Simulation summary

| compound | symmetry | method | result | experimental value |
|---|---|---|---|---|
| CaRu₂Si₂ | I4/mmm | DFT (r2SCAN) | plasma energy ħω_p 2.97 eV; Fermi velocity vF (rms) 4.49 ×10⁵ m/s; product of electrical resistivity ρ and carrier mean free path λ 25.8 ×10⁻¹⁶ Ω m²; smallest principal plasma frequency 1.93 eV; Drude plasma energy (maximum over directions) 3.37 eV; electrical resistivity times electron mean free path (ρ·λ) for transport along the best axis 20.8 ×10⁻¹⁶ Ω m² | - |
| Na₄TlBr₅ | Immm | r2SCAN+rVV10 | formation energy per atom -1.60 eV per atom | - |
| MgIrZn₂ | Fm-3m | DFT (r2SCAN) | ⟨V_Bader⟩(Mg) 5.2 Å³; ⟨V_Bader⟩(Ir) 24.4 Å³; ⟨V_Bader⟩(Zn) 14.0 Å³ | - |
| V₄Rh₂Pt₃ | C2/m | DFT (r2SCAN) | V 3d PDOS per atom integrated over occupied states 3.8; V 3d-band center vs. EF (occupied states) -2.03 eV; Rh 4d PDOS per atom integrated over occupied states 8.3; Rh 4d-band center vs. EF (occupied states) -3.15 eV; Pt 5d PDOS per atom integrated over occupied states 8.9; Pt 5d-band center vs. EF (occupied states) -4.24 eV | - |
| Ti2Mo2C3 | C2/m | DFT (r2SCAN) | free-carrier plasma energy without interband screening 4.18 eV; minimum unscreened plasma energy over polarizations 3.94 eV; lowest-energy plasmon 23.42 eV; αs (opaque sample) 43 %; VLT (10 nm film) 23 %; width of the hyperbolic region 0.00 eV | - |
| Zr₃CoNiAuAl₃ | P-6 | DFT (r2SCAN) | net magnetization 0.00 μB/atom | - |
| Ni₂GaGe₂ | Pmmn | DFT (r2SCAN) | density of electronic states at εF 0.29 per eV per atom | - |
| C₁₂H₁₂Cl₆Cu₂Zr | P2₁/m | hybrid DFT (HSE06) | computed smallest direct gap 3.14 eV; computed energy gap including spin-orbit interaction 3.09 eV | - |
| EuCd11 | I41/amd | DFT (r2SCAN) | net magnetization 0.59 μB/atom | - |
| (NH₄)₂NaRh(NO₂)₆ | Fm-3 | r2SCAN shifted to the HSE06 gap | zero-frequency electronic refractive index 1.82; optical permittivity ε_opt 3.30; index of refraction at 589 nm 1.87; Abbe number Vd 22; threshold energy for direct absorption of 1 per micrometer 4.56 eV; computed onset energy in excess of the band gap Eg 0.08 eV | refractive index = 1.68 |
| C₁₀H₆BrN₃S | P-1 | r2SCAN+rVV10 | C–H nearest-neighbor distance 1.08 Å; NN N–N separation 1.29 Å; NN C–C separation 1.36 Å; C–N nearest-neighbor distance 1.37 Å; C–S nearest-neighbor distance 1.72 Å; C–Br nearest-neighbor distance 1.87 Å | - |
| Cs₃RbRu₂O₈ | P-3m1 | hybrid DFT (HSE06) | computed smallest direct gap 2.67 eV | - |
| MnSnSb | Fddd | DFT (r2SCAN) | formation energy per atom 0.02 eV per atom | - |
| Lu₂Co₁₇ | P6₃/mmc | DFT (r2SCAN) | formation energy per atom -0.08 eV per atom | - |
| Ni₂Sb | P4/nmm | DFT (r2SCAN) | density of electronic states at εF 0.68 per eV per atom | - |
| Sr₂Zr₃O₈ | C2/m | DFT (r2SCAN) | electron DOS effective mass 1.5 m₀; conduction band effective density of states Nc at 300 K 4.7e+19 per cm³; energy distance from the lowest conduction band to the next 0.25 eV; hole mass 2.9 m₀; DOS effective mass m*_DOS (holes) 4.8 m₀; effective DOS Nv (T = 300 K) 2.7e+20 per cm³ | - |
| Sc6CoSb2 | P-62m | DFT (r2SCAN) | Sb 5p PDOS per atom integrated over occupied states 4.1; Sb 5p-band center vs. EF (occupied states) -3.33 eV | - |
| Sr₃CaO₄ | Cmmm | DFT (r2SCAN) | mean atomic volume 16.3 A^3/atom | - |
| ThOs₂B₂ | Fddd | DFT (r2SCAN) | product of resistivity and electron mean free path along the least favourable axis 29.4 ×10⁻¹⁶ Ω m² | - |
| Li₂LaAtO₆ | R-3 | r2SCAN shifted to the HSE06 gap | zero-frequency electronic refractive index 1.96; optical permittivity ε_opt 3.84; index of refraction at 589 nm 2.03; static electronic birefringence 0.032; birefringence at a wavelength of 589 nm 0.035; Abbe number Vd 17 | - |
| Ba₃Gd₂IrO₉ | P-3m1 | DFT (r2SCAN) | mean atomic volume 15.8 A^3/atom | - |
| C₁₁H₁₃BrN₂O₂ | P2₁ | r2SCAN+rVV10 shifted to the HSE06 gap | zero-frequency electronic refractive index 1.77; optical permittivity ε_opt 3.12; index of refraction at 589 nm 1.81; static electronic birefringence 0.233; birefringence at a wavelength of 589 nm 0.271; Abbe number Vd 22 | - |
| La₄Ni₂In₃ | P2/m | DFT (r2SCAN) | C11 96.1 GPa; C12 36.8 GPa; C13 37.7 GPa; C22 78.3 GPa; C23 45.7 GPa; C33 65.1 GPa | - |
| CsIn₄I₅ | C2/m | r2SCAN+rVV10 | average partial charge on cesium by Bader partitioning 0.80 e; average partial charge on indium by Bader partitioning 0.63 e; average partial charge on iodine by Bader partitioning -0.66 e | - |
| Y3InTe2 | Immm | r2SCAN+rVV10 | plasma energy ħω_p 2.56 eV; Fermi velocity vF (rms) 5.77 ×10⁵ m/s; product of electrical resistivity ρ and carrier mean free path λ 44.0 ×10⁻¹⁶ Ω m²; smallest principal plasma frequency 2.11 eV; Drude plasma energy (maximum over directions) 2.76 eV; electrical resistivity times electron mean free path (ρ·λ) for transport along the best axis 37.6 ×10⁻¹⁶ Ω m² | - |
| ScZrV₂Sb₂ | I4mm | DFT (r2SCAN) | Sc 3d PDOS per atom integrated over occupied states 2.0; Sc 3d-band center vs. EF (occupied states) -2.02 eV; Zr 4d PDOS per atom integrated over occupied states 3.3; Zr 4d-band center vs. EF (occupied states) -2.21 eV; V 3d PDOS per atom integrated over occupied states 4.0; V 3d-band center vs. EF (occupied states) -1.74 eV | - |
| Li₃TiF₈ | Cmcm | hybrid DFT (HSE06) | computed smallest direct gap 3.97 eV | - |
| K3Nb3Si2O13 | P-62c | DFT (r2SCAN) | K 3p PDOS per atom integrated over occupied states 6.0; occupied K 3p band centre relative to the VBM -11.57 eV; Nb 4d PDOS per atom integrated over occupied states 2.5; occupied Nb 4d band centre relative to the VBM -3.69 eV; Si 3p PDOS per atom integrated over occupied states 0.9; occupied Si 3p band centre relative to the VBM -4.49 eV | - |
| K6AtCl5 | C2/m | r2SCAN+rVV10 | electron DOS effective mass 0.41 m₀; conduction band effective density of states Nc at 300 K 6.5e+18 per cm³; energy distance from the lowest conduction band to the next 1.93 eV; hole mass 8.4 m₀; DOS effective mass m*_DOS (holes) 6.8 m₀; effective DOS Nv (T = 300 K) 4.4e+20 per cm³ | - |
| K2RuBr4Cl2 | C2/m | r2SCAN+rVV10 | largest sphere-integrated spin magnetisation 1.33 μB | - |
| ScZr₂InC | P4/mmm | DFT (r2SCAN) | unsigned quadrupole coupling constant (QCC) of Zr 104 MHz; Zr NQR frequency ν_NQR (highest line) 30.9 MHz; EFG Vzz (In) -0.85 ×10²¹ V/m²; asymmetry parameter of the electric field gradient at In 0.00; unsigned quadrupole coupling constant (QCC) of In 15.9 MHz; In NQR frequency ν_NQR (highest line) 2.65 MHz | - |
| Ta3Nb7 | C2/m | DFT (r2SCAN) | Ta 5d projected DOS at the Fermi level (states/eV per Ta atom) 1.13; Nb 4d projected DOS at the Fermi level (states/eV per Nb atom) 1.14 | - |